Compound & Functional & Remark & Result \\
\hline
film of P6_3/m Nb3Te4(10-10) on Pm-3m TmTl(110), coincidence cell 2 & r²SCAN+rVV10 & - & work of separation 1.35 J/m²; shortest distance across 2.81 Å; contact potential -0.125 eV \\
film of Fm-3m palladium(110) on Pm-3n V3Sb(110) & r²SCAN+rVV10 & - & work of separation 5.96 J/m²; shortest distance across 2.35 Å; contact potential 0.908 eV \\
Fm-3m LaTe(100) on I-4 BPO4(100) & r²SCAN+rVV10 & this method failed a lab check: work of separation & work of separation 0.590 J/m² \\
film of Cmcm Y3Ge4(001) on Pnma nickel monosilicide (001) & r²SCAN+rVV10 & - & work of separation 2.62 J/m²; shortest distance across 2.39 Å; contact potential -1.85 eV \\
film of P6_3/mmc lithium peroxide (10-12) on Fm-3m rubidium bromide (100) & r²SCAN+rVV10 & - & work of separation 0.532 J/m²; shortest distance across 2.61 Å; interface dipole 0.979 eV \\
film of Fm-3m thorium mononitride (111) on F-43m gallium nitride (110) & r²SCAN+rVV10 & this method failed a lab check: work of separation & work of separation 3.22 J/m² \\
Fm-3m PbTe(110) on F-43m GaAs(110) & r²SCAN+rVV10 & - & work of separation 0.392 J/m²; shortest distance across 2.62 Å; interface dipole -0.592 eV \\
film of P-6m2 zirconium monotelluride (10-10) on R-3c zinc carbonate (10-14) & r²SCAN+rVV10 & this method failed a lab check: work of separation & work of separation 0.328 J/m² \\
film of I-42d silver indium sulfide (101) on I-42d copper aluminum diselenide (103) & r²SCAN+rVV10 & - & work of separation 0.715 J/m²; shortest distance across 2.22 Å; interface dipole 0.223 eV \\
film of Im-3m lithium(100) on P-62m Pd2Ge(10-11), coincidence cell 2 & r²SCAN+rVV10 & - & work of separation 2.24 J/m²; shortest distance across 2.46 Å; contact potential -1.47 eV \\
film of Pnma nickel monosilicide (111) on P4/nmm NaMgAs(001) & r²SCAN+rVV10 & this method failed a lab check: work of separation & work of separation 0.943 J/m² \\
film of Fm-3m gold(111) on I4/mmm RbAgO(101) & r²SCAN+rVV10 & this method failed a lab check: work of separation & work of separation 0.772 J/m² \\
film of P2_1/c lanthanum tantalate (001) on P-43m copper vanadium selenide (110), coincidence cell 2 & r²SCAN+rVV10 & - & work of separation 0.960 J/m²; shortest distance across 1.87 Å; interface dipole -0.877 eV \\
film of Fm-3m iridium(111) on R-3m HgIn(01-12) & r²SCAN+rVV10 & - & work of separation 3.05 J/m²; shortest distance across 2.71 Å; contact potential 1.52 eV \\
R-3c LaAlO3(11-20) on Fd-3m Si(110), fit 2 & r²SCAN+rVV10 & - & work of separation 2.09 J/m²; shortest distance across 1.75 Å; interface dipole -2.58 eV \\
film of Fm-3m platinum(110) on R3m nickel(II) sulfide (02-21) & r²SCAN+rVV10 & - & work of separation 2.72 J/m²; shortest distance across 2.25 Å; contact potential 0.131 eV \\